DFT results

| Formula | Case | Functional | Remark | Energy of the transition state less that on the clean surface, both relative to the gas [eV] |
|---|---|---|---|---|
| TiBr4* → TiBr3* + Br* step on Al-terminated Al3Ti(110) at a C2H5 precoverage of 5.7 nm⁻² | cell cross-section 1.4 nm^2 | optB88-vdW//rev-vdW-DF2 | the same calculation in rev-vdW-DF2 missed its lab check on clean surfaces' barriers; the barrier may be too high, as the path starts above the reactants' lowest state; the program warned about an electronic state; the layer rearranges into a higher form than its reference, and a lower one may exist; only an estimate, as no saddle converged; it binds differently on the clean surface; the clean surface's value is doubtful | 2.66 |
| the reaction CH3CH(CH3)OH* → CH3C(CH3)OH* + H* on Rh(111) precovered with 3.0 CH2CHCH2 per nm² | 1.01 nm² cell | rev-vdW-DF2 | this method missed its lab check on clean surfaces' barriers; it binds differently on the clean surface | 0.44 |